| Crystal | Case | Theory | Remark | Principal ²⁹Si hyperfine value (smallest in size) [MHz] | Principal ²⁹Si hyperfine value (middle in size) [MHz] | Principal ²⁹Si hyperfine value (largest in size) [MHz] |
|---|---|---|---|---|---|---|
| 4H-carborundum | complex of a vanadium atom occupying a Si lattice site and a H interstitial defect, 4H polytype, charge 0, spin 1, on the quasi-cubic site of Si, about Cs symmetry, nucleus: Si with 4 C at 1.85 to 1.93 Å, 2.76 Å from the atom with the most spin | HSE06 | the isotropic part lacks core polarization | -18.5 | -19.2 | -21.4 |
| β-trisilicon tetranitride | Ir interstitial defect, charge -2, spin 1/2, about C3h symmetry, nucleus: Si with 4 N at 1.73 to 1.75 Å, 3.09 Å from the atom with the most spin, mean of 6 alike | HSE06 | this charge is never the stable one; the isotropic part lacks core polarization | 1.47 | 2.43 | 2.54 |